[HISS] Hf₂VTe₆ in P-1, no. 2: largest spin moment on one atom = 2.115 μB
[HSEsol] Ti₂MoAl, film with its surfaces parallel to the (110) planes, approximately 14 Å thick, with Nb on the outermost Ti sites: calculated band gap = 0.00 eV
[MACE-MPA-0 (machine-learned potential)] CsPbCO3F in P-6m2, Ge substituting for C, 1 in 6 (remark: doubtful: the cell's symmetry or starting geometry may have kept it from a lower structure): substitution energy = 1.86 eV
[DFT (PBEsol)] ThCrS₃ in Pnma, no. 62, (001) surface, slab thickness = 5.8 Å (remark: not the ground state): calculated band gap = 0.00 eV
[r²SCAN+rVV10] FeCoPt₆Cu₈ in P-1, no. 2: density of states within about 0.4 eV of the Fermi level = 0.464 states/eV per atom, spin polarisation near the Fermi level = -28.34 %, largest spin moment on one atom = 3.268 μB, energy of mixing from CoPt3Cu4 and FePt3Cu4 in the C2/m structure = -2.518 meV/atom
[HSE06 hybrid DFT] MgLaPd₂Zn in I-4m2, no. 119: density of states within about 0.4 eV of the Fermi level = 0.415 states/eV per atom
[rVV10] Mo₂VReTe₈ in Imm2, no. 44, neutral Va_{Te} center (site 4 of 4), supercell size: 24 atoms, reference: pure elements (remark: doubtful: the cell, or its vacuum, may be too small for this result): formation energy = 1.60 eV
[PET-OMAD-S (machine-learned potential)] Pb3Hg3SeS5 in Cm: shear modulus (Hill average) = 7.58 GPa, Young's modulus (Hill average) = 21.24 GPa, highest zone-centre vibration of the computed cell = 283.1 cm⁻¹, Poisson's ratio (Hill average) = 0.400, longitudinal speed of sound in a polycrystal = 2.465 km/s, transverse speed of sound in a polycrystal = 1.005 km/s
[HSE06 hybrid DFT] Nb₄Mo, film with its surfaces parallel to the (110) planes, around 10 Å thick, {310} surface in the parent cubic setting, substitutional W on the outermost Nb sites: calculated band gap = 0.00 eV
[HSE06 hybrid DFT] Ba₂AuCu in Amm2, no. 38, (010) surface, slab thickness = 9.1 Å: work function = 2.68 eV
[DFT (PBEsol)] Sc₃Au₂CuZn₃ in P-62m, no. 189: volume = 17.0 Å³ per atom
[DFT (PBEsol)] HfZrBiSb, film with its surfaces parallel to the (11-20) planes, slab thickness of about 10 Å: density of states within about 0.2 eV of the Fermi level = 0.679 states/eV per atom
[DFT-LDA] Ti₂ZrMoSe₈ in C2/m, no. 12, nanosheet, 2-layer: density of states within about 0.2 eV of the Fermi level = 0.632 states/eV per atom, largest spin moment on one atom = 0.000 μB
[HSE06 hybrid DFT] FrCdCl3 in Pm-3m, neutral Fr vacancy, 40-atom cell: calculated widest gap near the Fermi level = 2.918 eV, calculated gap between filled and empty levels = 0.000 eV, largest spin moment on one atom = 0.041 μB
[rev-vdW-DF2] Mg5Rh2Pt in Pbam, neutral Rh-on-Pt antisite, 32-atom cell: density of states within about 0.4 eV of the Fermi level = 0.385 states/eV per atom
[PBEsol+DMFT] CoPd₂ in Immm, no. 71, (001) surface, slab thickness = 8.1 Å: largest lasting moment of a d shell in the paramagnet = 1.891 μB, largest instantaneous moment of a d shell = 2.000 μB
[DFT (PBEsol)] SnSi₂Ge₃ in P2₁, no. 4, neutral Sn_{Ge} center (next to 1 Si and 3 Sn), supercell size: 24 atoms, reference: pure elements: formation energy = 0.50 eV
[r2SCAN meta-GGA] RuCoNi₂ in R-3m, no. 166, (10-10) surface, slab thickness = 6.6 Å (remark: doubtful: it includes the strain energy of another functional's geometry): surface energy = 2.45 J/m²
[r2SCAN meta-GGA] ZrTi4Ir in C2/m, Ag substituting for Ti (13-fold site), 1 in 24: density of states within about 0.4 eV of the Fermi level = 1.031 states/eV per atom
[LDA (VWN)] NaLi2LaP2 in P-3m1, (10-10) surface, 11.1 Å film (remark: doubtful: it includes the strain energy of another functional's geometry): surface energy = 1.27 J/m²
[DFT (PBEsol)] La₁₂AgAu₂Zn₆Al₃ in C2, no. 5: volume = 25.7 Å³ per atom
[r2SCAN meta-GGA] Ti₄Cu₃O₁₂ in Im-3, no. 204, neutral Oᵢ center, supercell size: 38 atoms, reference: pure elements: formation energy = 1.84 eV
[DFT (PBEsol)] CeCoSb₂ in P4/nmm, no. 129, (100) surface, slab thickness = 6.5 Å: density of states within about 0.2 eV of the Fermi level = 1.910 states/eV per atom, spin polarisation near the Fermi level = 47.19 %, largest spin moment on one atom = 0.559 μB
[AM05] Ba₃Ti₂MnO₉ in P-3m1, no. 164: largest spin moment on one atom = 2.632 μB